Formula	Case	Functional	Remark	Result
amorphous SiO2 with 1.4 free OH per nm²	etch step (*O)3Si(OH) + HF(g) + HF(g) → (*O)3SiF + HF(g) + H2O(g) (HF replacing OH, with a second HF as the proton's relay), at the Si that starts bonded to O at 1.62, O at 1.64, O at 1.64 and O at 1.66 Å, whose 1.62 Å bond breaks, 1.45 nm² cell	transition-state theory on HSE06-D3(BJ)//r2SCAN+rVV10	r2SCAN+rVV10 missed its lab check on barriers; one patch of a glass that a learned potential made; one site of one small amorphous model; other bonds change too; the surface is metastable, as it has a lower form	log base 10 of the per-second reaction rate constant of the adsorbed species at 25 °C 0.9; log base 10 of the per-second reaction rate constant of the adsorbed species at 250 °C 5.3; log base 10 of the per-second reaction rate constant of the adsorbed species at 600 °C 7.6
the gas-phase dissociative electron attachment e⁻ + MoF → Mo + F⁻	-	PBE0-D3(BJ)//ωB97X-D3(BJ)	not checked against measurements	thermochemical threshold at 0 K 1.45 eV
the gas-phase reaction Hf(OMe)4(PMe3) → Hf(OMe)4 + PMe3	-	CCSD(T)//PBE0-D3(BJ)	not checked against measurements	DH_298 (bond dissociation enthalpy) 45.1 kJ mol⁻¹
Cu(111) (clean)	band of the antisymmetric C-H stretch of CH3 bonded to C (the higher in wavenumber of 2 such; one mode per cell) at the reacting site after the step EtSH → SEt* + H* (EtSH dissociates at a bond to H), supercell cross-section 0.9 nm²	DFT-PBEsol	such values missed their lab check in r2SCAN+rVV10; the product may have lower forms	ν̃_harm 3034 cm^-1
beta-Si3N4	Ti_Si, charge -1, spin 1/2, about Cs symmetry, nucleus: Si with 4 N at 1.68 to 1.76 Å, 3.0 Å from the atom with the most spin, mean of 2 alike	DFT-HSE06	the isotropic part lacks core polarization	isotropic hyperfine constant a(²⁹Si) -16.4 MHz; A_dip(²⁹Si) (A∥ = A_iso + 2A_dip) 0.52 MHz
clean TiN(100) surface	C atom (bonded to O and W; one of 5 alike) of intact adsorbed W(CO)6, adsorbed at a surface density of 0.86 × 10¹⁴ per cm²	r2SCAN on r2SCAN+rVV10 geometries	-	Q_Bader of C (ground state) 0.91 e; initial-state C 1s CLS range over like atoms (max − min) 0.21 eV
clean tungsten (110) versus OH-terminated amorphous SiO2 (4.1 OH/nm²)	initial uptake of HfI4 with no inhibitor, precursor supplied at 10 Pa	transition-state theory on optB88-vdW//r2SCAN+rVV10 (no better than guessing on published processes)	r2SCAN+rVV10 missed its lab check on sticking probabilities; first steps on ideal surfaces, not a film's selectivity; one patch of a glass that a learned potential made; the reference surface relaxed to a lower form; the slab has a lower form; this approach missed its lab check on selectivity; uptake on W(110) may be too high	log10 of the W(110)/SiO2 uptake rate ratio at 150 °C 0.0; log10 of the W(110)/SiO2 uptake rate ratio at 250 °C 0.0; log10 of the W(110)/SiO2 uptake rate ratio at 350 °C 0.0
the asymmetric 22° grain boundary (-1 0 -5)/(1 0 2) in C54 TiSi2	with a the shortest axis and c the longest	RPBE	not checked against measurements	grain-boundary energy γ_GB 1.36 J/m^2
pair of neutral Ar and Lu atoms in vacuum	lowest electronic state found, relative to the separated-atom limit	scalar-relativistic MP2	not checked against measurements	potential energy of interaction with the atoms 1 Å apart 136.0 eV; potential energy of interaction with the atoms 1.1 Å apart 90.66 eV; potential energy of interaction with the atoms 1.2 Å apart 61.02 eV; potential energy of interaction with the atoms 1.3 Å apart 41.88 eV; potential energy of interaction with the atoms 1.4 Å apart 29.18 eV; potential energy of interaction with the atoms 1.5 Å apart 20.44 eV
gaseous CoO2⁻	quintet, anion of: cobalt dioxide	B2GP-PLYP-D3(BJ)//ωB97X-D3(BJ)	the singlet is spin-contaminated, so the true gap may differ much	singlet energy relative to the quintet (without ZPE) 0.08 eV
N on O's site in amorphous In-Ga-Zn oxide (In:Ga:Zn = 1:2:1)	at an O site originally bonded to Zn at 1.99 Å, In at 2.16 Å, Ga at 2.18 Å, In at 2.23 Å	DFT-HSE06	a learned potential made the glass; not checked against measurements, and a related check on crystals missed; the RPA puts such levels lower in energy; one site in one model	E_CBM - E(+1/−1) 1.32 eV
amorphous In-Ga-Zn oxide (In:Ga:Zn = 10:1:1)	O atom (bonded to 4 In; to 3 In without the defect; 2.54 Å from the defect) at an O vacancy holding two H (charge 0; as two H on metals; the missing O was bonded to 3 In and 1 Zn; nearest metals In at 2.1 Å, In at 2.2 Å, Zn at 2.3 Å, In at 3.1 Å and In at 3.2 Å)	LAK on r2SCAN geometries	such values missed their lab check; a learned potential made the glass; the sign means little, as η is near 1	¹⁷O C_Q 1.37 MHz